Computed values

[optB88-vdW//rev-vdW-DF2] NHNH(ads) → NHN(ads) + H(ads) on the Ir(211) surface (remark: the same calculation in rev-vdW-DF2 missed its lab check): E_TS − E_IS, with the adsorbed reactant as initial state = 1.23 eV, energy of the activated complex relative to the reactant in the gas phase = -1.73 eV
[r2SCAN+rVV10//rev-vdW-DF2] the reaction Ti(CH3CH(CH3)O)2* → Ti(CH3CH(CH3)O)(CH3C(CH3)O)* + H* on N/Ti-terminated TiN(100) (remark: the same calculation in rev-vdW-DF2 missed its lab check; the barrier may be too low, as DFT didn't follow the whole path; the top lies below the separated reactants or products): E_TS − E_IS, with the adsorbed reactant as initial state = 0.79 eV
[RPBE//rev-vdW-DF2] surface decomposition of SiBr4* to SiBr3* + Br* on the Si termination of tetragonal-phase MoSi2(112) (remark: the reactant is unbound in this method, so this means little): E_TS − E_IS, with the adsorbed reactant as initial state = 0.53 eV
[RPBE//rev-vdW-DF2] formation of SiCl* and Me-amd* from SiClN(C(CH3)(NCH3))(CH3)* on the Si-terminated (011) facet of IrSi (indexed with b < a < c), Me-amd: N,N'-dimethylacetamidinate: E_TS − E_IS, with the adsorbed reactant as initial state = 1.08 eV
[RPBE//rev-vdW-DF2] CCO(ads) → C2(ads) + O(ads) on the W(110) surface: E_TS − E_IS, with the adsorbed reactant as initial state = 0.75 eV
[rev-vdW-DF2] CH3CH2CH3* ⟶ CH3CH2CH2* + H* at the Si-terminated (011) facet of PtSi (lattice constants b < a < c) (remark: this method missed its lab check): E_TS − E_IS, with the adsorbed reactant as initial state = 1.21 eV, energy of the activated complex relative to the reactant in the gas phase = 0.89 eV
[RPBE//rev-vdW-DF2] the reaction cyclo[C(CH(CH3)2)CH2CH2CH(CH3)CHCH]* → cyclo[C(CH(CH3)2)CH2CH2C(CH3)CHCH]* + H* on Ru(0001): E_TS − E_IS, with the adsorbed reactant as initial state = 0.59 eV
[optB88-vdW//rev-vdW-DF2] CN(ads) → C(ads) + N(ads) over Si-terminated TaSi2 (10-12) (remark: the same calculation in rev-vdW-DF2 missed its lab check; the surface itself rearranges): E_TS − E_IS, with the adsorbed reactant as initial state = 0.89 eV
[RPBE//rev-vdW-DF2] reaction Mo(CH2CHCH2)Cp(CO)2* → Mo(cyclo[CCHCHCHCH])(CH2CHCH2)(CO)2* + H* on Mo(110) (remark: it probably has a faster way to split): E_TS − E_IS, with the adsorbed reactant as initial state = 1.28 eV, energy of the activated complex relative to the reactant in the gas phase = -1.05 eV
[r2SCAN+rVV10//rev-vdW-DF2] SiHCl3(ads) → SiHCl2(ads) + Cl(ads) on the Rh(111) surface (remark: the same calculation in rev-vdW-DF2 missed its lab check; it probably has a faster way to split; the slab's lower magnetic state isn't used): E_TS − E_IS, with the adsorbed reactant as initial state = 0.24 eV, energy of the activated complex relative to the reactant in the gas phase = -0.53 eV
[optB88-vdW//rev-vdW-DF2] the reaction SiHN(CH3)2* → SiN(CH3)2* + H* on Ni-terminated δ-Ni2Si(100) (axes b < a < c) (remark: the same calculation in rev-vdW-DF2 missed its lab check): E_TS − E_IS, with the adsorbed reactant as initial state = 0.30 eV
[rev-vdW-DF2] the reaction Al(CH3CH(CH2)CH3)2(Cp)* → Al(CH3CH(CH2)CH3)(Cp)* + CH3CH(CH2)CH3* on Al-terminated Al3Ti(110) (remark: this method missed its lab check; the path may rise further; only an estimate, as no saddle converged): E_TS − E_IS, with the adsorbed reactant as initial state = 0.76 eV, energy of the activated complex relative to the reactant in the gas phase = -0.11 eV
[RPBE//rev-vdW-DF2] elementary step CH3C(C)(CH2)NH2* + * → CH3C(C)NH2* + CH2* on Co(0001): E_TS − E_IS, with the adsorbed reactant as initial state = 0.51 eV
[optB88-vdW//rev-vdW-DF2] the reaction CH2C(C)C(CH2)CH2* → CH2CCH2* + CH2CC* on Al-terminated RuAl(100) (remark: the same calculation in rev-vdW-DF2 missed its lab check): E_TS − E_IS, with the adsorbed reactant as initial state = 1.28 eV
[rev-vdW-DF2] the reaction SiH3Cl* → SiH2Cl* + H* on Cu(111) (remark: this method missed its lab check): E_TS − E_IS, with the adsorbed reactant as initial state = 0.03 eV, energy of the activated complex relative to the reactant in the gas phase = -0.36 eV
[r2SCAN+rVV10//rev-vdW-DF2] the reaction Cu(cod)* → Cu* + cod* on Al-terminated θ-CuAl2(001), cod: 1,5-cyclooctadiene (remark: the same calculation in rev-vdW-DF2 missed its lab check; the saddle has no imaginary mode on a rigid slab; the surface itself rearranges): E_TS − E_IS, with the adsorbed reactant as initial state = 0.80 eV
[r2SCAN+rVV10//rev-vdW-DF2] the reaction Rh(CH2CHCH2)2(CH2CCH2)* → Rh(CH2CHCH2)2* + CH2CCH2* on Si-terminated MnP-type RhSi(011) (axes b < a < c) (remark: the same calculation in rev-vdW-DF2 missed its lab check): E_TS − E_IS, with the adsorbed reactant as initial state = 0.71 eV
[rev-vdW-DF2] SiH2Br_ad → SiHBr_ad + H_ad on TiSi2(021) (C49 phase, Si termination, axes b > c > a) (remark: this method missed its lab check; the barrier may be too low, as DFT didn't follow the whole path): E_TS − E_IS, with the adsorbed reactant as initial state = 0.51 eV
[RPBE//rev-vdW-DF2] cleavage of hydrogen from surface-bound CH2CHCHC, with CHCHCHC and H both staying adsorbed, on CoSi2(111) terminated by silicon: E_TS − E_IS, with the adsorbed reactant as initial state = 0.64 eV
[optB88-vdW//rev-vdW-DF2] reaction Al(EtCp)I2* → AlI2* + (EtCp)* on Al/Ir-terminated IrAl(110) (remark: the same calculation in rev-vdW-DF2 missed its lab check; the barrier may be too low, as DFT didn't follow the whole path; the barrier may be far too high, as the path may not begin at the reactant's lowest pose): E_TS − E_IS, with the adsorbed reactant as initial state = 0.93 eV, energy of the activated complex relative to the reactant in the gas phase = -2.52 eV
[r2SCAN+rVV10//rev-vdW-DF2] the reaction Al(CH2CHCH2)I* → AlI* + CH2CHCH2* on Al/Rh-terminated RhAl(110) (remark: the same calculation in rev-vdW-DF2 missed its lab check): E_TS − E_IS, with the adsorbed reactant as initial state = 0.34 eV
[RPBE//rev-vdW-DF2] cleavage of bromine from surface-bound MoOBr, with MoO and Br both staying adsorbed, on Mo3Si(110) terminated by silicon: E_TS − E_IS, with the adsorbed reactant as initial state = 0.66 eV
[r2SCAN+rVV10//rev-vdW-DF2] the reaction Al(C2H5)* → Al* + C2H5* on Al/Sc-terminated Al3Sc(111) precovered with 13.8 Al per nm², 1.16 nm² cell (remark: the same calculation in rev-vdW-DF2 missed its lab check on clean surfaces' barriers; the saddle has no imaginary mode on a rigid slab): E_TS − E_IS, with the adsorbed reactant as initial state = 0.96 eV, reverse barrier height, E_b,rev, from products at infinite separation on the surface = 0.59 eV, TS energy shift, covered minus clean surface, gas-referenced = 0.05 eV
[RPBE//rev-vdW-DF2] surface step AlH2(N(CH3)2)* → AlH2* + N(CH3)2* on the Al/Ni-terminated NiAl(110) surface: E_TS − E_IS, with the adsorbed reactant as initial state = 1.14 eV, energy of the activated complex relative to the reactant in the gas phase = -0.24 eV